First-principles data

Zr6SiBr12(3-1-21) slab [R-3, No. 148] by r2SCAN+rVV10 → surface energy 0.29 J/m2